Simulation summary

formula; space group; theory; remark; result
monoclinic Mg2Ni9O13; C2/m; r2SCAN+U; -; "elastic constant C11 323 GPa; elastic constant C12 121 GPa; elastic constant C13 127 GPa; elastic constant C22 331 GPa; elastic constant C23 116 GPa; elastic constant C33 286 GPa"
hexagonal AsBa3N; P63/mmc; r2SCAN+rVV10; elastically unstable; "elastic constant C11 74.8 GPa; elastic constant C12 18.0 GPa; elastic constant C13 10.9 GPa; elastic constant C33 85.8 GPa; elastic constant C44 -7.6 GPa"
cubic AgAu2Mg; Fm-3m; r2SCAN; elastically unstable; "elastic constant C11 103 GPa; elastic constant C12 111 GPa; elastic constant C44 54.5 GPa"
monoclinic Ba2Bi2O5; P21/c; r2SCAN; -; "elastic constant C11 96.5 GPa; elastic constant C12 40.1 GPa; elastic constant C13 9.3 GPa; elastic constant C22 129 GPa; elastic constant C23 46.4 GPa; elastic constant C33 65.4 GPa"
zinc-blende GaBi; F-43m; r2SCAN+rVV10; -; "elastic constant C11 67.1 GPa; elastic constant C12 33.9 GPa; elastic constant C44 31.8 GPa"
orthorhombic In3SrZn; Cmcm; r2SCAN; -; "elastic constant C44 28.9 GPa; elastic constant C55 22.3 GPa; elastic constant C66 28.5 GPa"
monoclinic BMnO3; C2/c; r2SCAN+U; -; "elastic constant C44 84.9 GPa; elastic constant C55 52.9 GPa; elastic constant C66 64.6 GPa; elastic constant C15 15.1 GPa; elastic constant C25 28.6 GPa; elastic constant C35 28.1 GPa"
monoclinic HfNTi4; C2/c; r2SCAN; -; elastic constant C46 -2.5 GPa
Cu8Zn2Ga; C2/m; r2SCAN; -; "elastic constant C44 84.1 GPa; elastic constant C55 24.5 GPa; elastic constant C66 84.9 GPa; elastic constant C15 -24.3 GPa; elastic constant C25 1.5 GPa; elastic constant C35 22.9 GPa"
RhSn4S8; R-3m; r2SCAN; -; "elastic constant C11 111 GPa; elastic constant C12 34.2 GPa; elastic constant C13 31.5 GPa; elastic constant C33 94.4 GPa; elastic constant C44 33.2 GPa; elastic constant C14 -0.7 GPa"
K2Co(SeO4)2·6H2O Tutton's salt; -; r2SCAN+U; -; "elastic constant C11 38.2 GPa; elastic constant C12 19.9 GPa; elastic constant C13 21.3 GPa; elastic constant C22 40.2 GPa; elastic constant C23 17.0 GPa; elastic constant C33 46.1 GPa"
Ni9CuAl2; P4/mmm; r2SCAN; -; "elastic constant C11 269 GPa; elastic constant C12 171 GPa; elastic constant C13 168 GPa; elastic constant C33 275 GPa; elastic constant C44 140 GPa; elastic constant C66 142 GPa"